DFT results

MgTi2Rh5B2 [P4/mbm] was studied in r2SCAN meta-GGA, where its mean Bader basin volume (Mg) equals 4.8 Å³, its mean Bader basin volume (Ti) equals 9.9 Å³, its mean Bader basin volume (Rh) equals 17.8 Å³ and its mean Bader basin volume (B) equals 6.9 Å³.